[PBE0-D3(BJ)//ωB97X-D3(BJ)] gas-phase dissociative ionization e⁻ + YEtCl2 → YCl2 + C2H5⁺ + 2 e⁻ (remark: not checked against measurements): thermochemical threshold energy at 0 K = 10.87 eV
[ωB97M-V//ωB97X-D3(BJ)] gas-phase negative-ion formation process TeCl + e⁻ → Cl + Te⁻ (remark: not checked against measurements): thermochemical threshold energy at 0 K = 0.75 eV
[CCSD(T)//ωB97X-D3(BJ)] dipolar dissociation (DD) channel e⁻ + SiH(NCO) → H⁻ + [Si(NCO)]⁺ + e⁻ (gas phase) (remark: not checked against measurements): thermochemical threshold energy at 0 K = 9.30 eV
[ωB97M-V//ωB97X-D3(BJ)] gas-phase dissociative electron attachment e⁻ + nBuSH → CH3CH2CH2CHSH⁻ + H, parent molecule: 1-butanethiol (remark: not checked against measurements): thermochemical threshold energy at 0 K = 3.35 eV
[PBE0-D3(BJ)//ωB97X-D3(BJ)] dipolar dissociation (DD) channel e⁻ + BH₃ → H⁻ + [BH₂]⁺ + e⁻ (gas phase) (remark: not checked against measurements): thermochemical threshold energy at 0 K = 12.16 eV
[B2GP-PLYP-D3(BJ)//ωB97X-D3(BJ)] electron-impact dissociative attachment of PtOBr gas forming PtO and Br⁻ (remark: not checked against measurements; a ground state's spin is unsure): thermochemical threshold energy at 0 K = -0.63 eV
[ωB97M-V//ωB97X-D3(BJ)] gas-phase dissociative ionization e⁻ + SnMeF → SnMe⁺ + F + 2 e⁻ (remark: not checked against measurements): thermochemical threshold energy at 0 K = 11.81 eV
[ωB97M-V//ωB97X-D3(BJ)] the gas-phase dissociative electron attachment e⁻ + GeF2(OH)2 → GeF(OH)2 + F⁻ (remark: not checked against measurements): thermochemical threshold energy at 0 K = 2.02 eV